DFT results

## γ-Nb4N3 in I4/mmm, W substituting for Nb (5-fold site), 1 in 20
DFT-HSE06 results
density of states within about 0.4 eV of the Fermi energy: 0.304 states/eV per atom

## La3Co3Bi in P6_3/m, No. 176
DFT-PBEsol results
remark: without LO-TO splitting
ω_max(Γ): 263 1/cm

## double perovskite MgLa2GeO6, Ba on the La site (BaLa), 1 out of 6
PET-OMat-S (machine-learned potential) results
substitution energy E_sub: 3.56 eV

## Ag2Te2Se in C2/m, (100) surface, 3.5 Å film
vdW-DF2 results
density of states within about 0.2 eV of the Fermi energy: 0.692 states/eV per atom

## LiAuH2(11-20) surface in R-3m, No. 166, 4.7 Å thick layer
rev-vdW-DF2 results
theoretical energy band gap: 1.69 eV

## BaMgLaBiO5 in Imm2, No. 44
DFT-HSE06 results
theoretical energy band gap: 3.61 eV

## CaRh2P2 in I4/mmm, No. 139, As on the P site (AsP), x_As = 25%
DFT-PBEsol results
density of states within about 0.4 eV of the Fermi energy: 0.553 states/eV per atom

## ScZrIn in P6_3/mmc, No. 194
PET-OMat-S (machine-learned potential) results
remark: without LO-TO splitting
ω_max(Γ): 223 1/cm

## Ca3PdCu(010) surface in P2_1/m, No. 11, 6.3 Å thick layer
optB88-vdW results
electron work function: 1.86 eV

## Co4Ni in I4/m
DFT-r2SCAN results
magnetic moment per atom: 1.57 Bohr magnetons per atom

## fcc Ru(110) surface, 8.0 Å thick layer
DFT-r2SCAN results
electron work function: 4.26 eV
experiment: Ru (P63/mmc): work function 4.6 eV (polycrystal)

## CoCu2 in P-6m2
DFT-r2SCAN results
V/N: 11.3 Å³ per atom

## Hf2S3Se in P21/m, sheet, 1 layer
r2SCAN+D3(BJ) results
VBM depth below vacuum: 6.36 eV

## La3Co2Si2N3 in I4/mmm, No. 139
DFT-PBEsol results
E_form: -1.20 eV/atom

## Nb5Se4 in I4/m, No. 87, Sn on the Nb site (SnNb) (12-fold site), 1 out of 15
DFT-HSE06 results
substitution energy E_sub: 2.33 eV

## RuRh2Pd in R-3m, No. 166
MACE-MPA-0 (machine-learned potential) results
bulk modulus B_0: 251 GPa

## RbKAuP in Ama2, No. 40, neutral Au antisite on the K site (AuK), 32-atom supercell, elemental reference states
PET-OMat-S (machine-learned potential) results
formation energy: 0.44 eV

## TaTi3Cu6Ga2 in Cm, No. 8
DFT-HSE06 results
remark: doubtful
formation energy referenced to the Cmmm phases of Ti2Cu3Ga and Ta2Cu3Ga: 11.18 meV atom⁻¹

## ordered Ta0.125Nb0.875N in P-6m2, No. 187
DFT-PBEsol results
density of states within about 0.4 eV of the Fermi energy: 0.206 states/eV per atom
highest Γ-point phonon frequency of the simulation cell: 663.0 1/cm
formation energy referenced to the P63/mmc phases of NbN and TaN: -1.942 meV atom⁻¹

## Pt3Ag in P-6m2
AM05 results
density of states within about 0.4 eV of the Fermi energy: 1.163 states/eV per atom

## Ag2Cr2O7 in P-1, No. 2, Mg on the Ag site (MgAg) (5-fold site), 1 out of 8
DD-r2SCANH results
theoretical energy gap between occupied and unoccupied states: 1.709 eV
net μ_spin per cell: 1 Bohr magnetons
largest local magnetic moment (spin contribution): 0.864 Bohr magnetons

## FeIr4ZnGa2 in P4/mmm, No. 123, neutral Ir antisite on the Ga site (IrGa) (site 1 of 2), supercell of 32 atoms
DFT-PBEsol results
density of states within about 0.4 eV of the Fermi energy: 0.460 states/eV per atom
spin polarization P close to the Fermi level: -1.98 %
net μ_spin per cell: 16.04 Bohr magnetons
largest local magnetic moment (spin contribution): 3.156 Bohr magnetons

## BaAsP2 in P-1, No. 2
TPSS results
conduction-band effective mass: 0.41 m_e

## La2Au in Pnma, No. 62
DFT-HSE06 results
density of states within about 0.4 eV of the Fermi energy: 0.742 states/eV per atom